m-hafnia, Irᵢ, spin-polarized, total moment 1 μB at charge state 0 and 0 μB at charge state -1, not the lowest-energy structure but a metastable one at charge state 0 / DD-r2SCAN + one-dimensional multiphonon theory with HSE06 coupling (remark: one charge is never the lowest (negative U); such values missed their lab check badly, and real capture can be far faster) / direct MPE electron capture cross section at room temperature (initial charge 0) 5.6e-20 cm²